First-principles data

crystal; system; functional; remark; d(C–H) [Å]; d(C–N) [Å]; d_C-C [Å]; height z (z = 0 at the top heavy atom of the adsorbate-free surface) [Å]
amorphous SiO2 surface at a coverage of 4.1 OH per nm²; "C atom (in C4H12NSi; bonded to 2 H, N and C; one of 2 alike) of the adsorbed product of the step O-H* + SiH2(NEt2)2 → O-SiH2(NEt2)* + HNEt2, adsorption density 0.69 nm⁻²"; r²SCAN+rVV10; "one small patch, and a learned potential made the glass; the surface is metastable, as it has a lower form; the product may have lower forms"; 1.09; 1.48; 1.52; -0.7